Computed values

Formula, Symmetry, Method, Result, observed
YPt₂GaAl, "I4̄m2, no. 119", r2SCAN meta-GGA, calculated band gap including spin-orbit coupling 0.00 eV, -
Mg₂InSb₂, "P3̄m1, no. 164", r2SCAN+rVV10, average Bader charge of Mg 1.52 e; average Bader charge of In 0.54 e; average Bader charge of Sb -1.80 e, -
BaDy₂MnO₅, "Pnma, no. 62", r2SCAN+U, elastic tensor component C44 55.0 GPa; elastic tensor component C55 84.8 GPa; elastic tensor component C66 47.4 GPa, -
Nb3Pt4Al2, C2/m, r2SCAN meta-GGA, (ρλ)_max (worst transport axis) 34.9 ×10⁻¹⁶ Ω m², -
La₂NiIr₂, "Immm, no. 71", r2SCAN meta-GGA, average Bader charge of La 1.41 e; average Bader charge of Ni -0.23 e; average Bader charge of Ir -1.29 e, -
Ba₃MgSi₂, "Ibam, no. 72", r2SCAN shifted to the HSE06 gap, calculated optical absorption onset relative to Eg 0.20 eV; optical absorption edge at 10 μm⁻¹ (direct transitions only) 1.17 eV; coefficient of direct absorption for 589 nm light 65 per μm; ideal PCE at 0.5 μm absorber thickness (direct transitions only) 11.3 %, -
Sc₃Ga₂Ge₃, "I4cm, no. 108", r2SCAN meta-GGA, lightness (L*) 81; CIE 1976 a* coordinate 0.00; b* 2; metric chroma C*ab 2, -
VAlB, "Cmcm, no. 63", r2SCAN meta-GGA, magnetic moment on the vanadium atom 0.20 μB, -
Ti6TaNb2, Ibam, r2SCAN meta-GGA, Fermi-level DOS projected onto Ti 3d orbitals (per eV per Ti atom) 0.96; Fermi-level DOS projected onto Ta 5d orbitals (per eV per Ta atom) 0.50; Fermi-level DOS projected onto Nb 4d orbitals (per eV per Nb atom) 0.76, -
Y₅TaRu₆, "Immm, no. 71", r2SCAN meta-GGA, average interband ε₂ between 800 and 2500 nm 19, -
RbY₂Cu₃S₅, "Cmcm, no. 63", r2SCAN meta-GGA, conduction-band effective mass 0.74 m0, -
CoIr4Ga3, I4/mmm, r2SCAN meta-GGA, formation energy from the elements -0.34 eV/atom, -
ScGa2Ge, P4/mmm, r2SCAN meta-GGA, intraband plasma frequency 7.07 eV; Fermi-surface rms average of vF 9.48 ×10⁵ m/s; interconnect figure of merit ρλ 10.3 ×10⁻¹⁶ Ω m²; minimum plasma frequency 6.99 eV; highest plasma frequency ωp in any direction 7.25 eV; best-axis ρλ 9.90 ×10⁻¹⁶ Ω m², -
aluminum thiophosphate (AlPS₄), "P1̄, no. 2", r2SCAN+rVV10, electron effective mass at 13° from the normal to the bc plane 0.65 m0; conduction-band effective mass at 21° from the c axis 1.4 m0; me* at 17° from b 3.4 m0, -
ordered CuSiAs₀.₅P₁.₅, "C2, no. 5", r2SCAN meta-GGA, unscreened Drude plasma frequency ħω_p 3.64 eV; energy of the lowest-lying plasmon 18.04 eV; total solar absorptance of an opaque surface 55 %; visible light transmission (VLT) through a 10 nm film 77 %; width of the hyperbolic region 0.00 eV; average interband ε₂ between 800 and 2500 nm 15, -
BiInSe₃, "Cmc2₁, no. 36", r2SCAN+rVV10, Bader volume averaged over Bi sites 23.5 Å^3; Bader volume averaged over In sites 18.2 Å^3; Bader volume averaged over Se sites 32.8 Å^3, -
TiNi5Ge, P4/mmm, r2SCAN meta-GGA, average Bader charge of Ti 1.47 e; average Bader charge of Ni -0.31 e; average Bader charge of Ge 0.07 e, -
La₈PdAu₂, "C2/m, no. 12", r2SCAN meta-GGA, real part ε1 of the complex permittivity for 633 nm light -12; imaginary dielectric function ε2(633 nm) 22, -
TlThTe₂Br, "P2₁/m, no. 11", HSE06 hybrid DFT, calculated electronic band gap 1.90 eV, -
Ba₂Au₄Zn₃Ge, "P4̄m2, no. 115", r2SCAN meta-GGA, reflectivity (450 nm) 68 %; reflectivity (550 nm) 65 %; reflectivity (633 nm) 71 %; reflectivity (650 nm) 69 %, -
CH₃O₄PZn, "R3̄, no. 148", r2SCAN+rVV10, formation energy relative to the convex hull 126 meV atom⁻¹; crystal binding energy relative to isolated atoms 4.46 eV/atom; ρ 3.13 g/cm^3, -
NH4HCO3, Pccn, HSE06 hybrid DFT, calculated smallest valence-to-conduction band separation at the same k-point 7.29 eV; calculated band gap including spin-orbit coupling 7.29 eV, -
HfZrP, "Pnma, no. 62", r2SCAN meta-GGA, "absorption cross section per particle volume (C_abs/V) for a small sphere immersed in water, 400 to 700 nm 14 μm²/μm³; absorption cross section per particle volume (C_abs/V) for a small sphere immersed in water, 700 to 1350 nm 4.9 μm²/μm³", -
Nb₄AuInC₂, "P6̄m2, no. 187", r2SCAN meta-GGA, interband ε2 at 3 eV 17; interband ε2 at 5 eV 11, -
Ca₃Au₄P₂, "C2/m, no. 12", r2SCAN meta-GGA, DOS at EF with SOC 0.17 per eV per atom, -
LaIr₅P₂, "Immm, no. 71", r2SCAN meta-GGA, average volume per atom 15.9 Å^3/atom, -
FrAuH2, R-3m, r2SCAN+rVV10, "conduction-band density-of-states effective mass 1.3 m0; electron effective density of states (Nc) at 300 K 3.7e+19 cm^-3; E_CB2 − E_CB1 0.00 eV; mh* 1.4 m0; m*_DOS,h 2.2 m0; Nv at 300 K 8.4e+19 cm^-3", -
LaRh2GeP, P4/nmm, r2SCAN meta-GGA, abs(CQ) for Ge 40.7 MHz; highest NQR transition frequency for Ge 6.79 MHz; EFG Vzz (P) -1.56 ×10²¹ V/m²; phosphorus electric field gradient (EFG) asymmetry parameter 0.00, -
SrPtAs2, P2/m, r2SCAN meta-GGA, real part ε1 of the complex permittivity for 633 nm light 7.0; imaginary dielectric function ε2(633 nm) 17, -
KCu₂OsBr₈, "P1̄, no. 2", HSE06 hybrid DFT, calculated smallest valence-to-conduction band separation at the same k-point 0.88 eV, -
BaPt2In5, Immm, r2SCAN meta-GGA, Fermi-level density of states 0.27 per eV per atom, -
Hf₅Si₃, "P6₃/mcm, no. 193", r2SCAN meta-GGA, formation energy from the elements -0.79 eV/atom, "formation enthalpy = -559 kJ/mol, or -0.724 eV/atom (298 K)"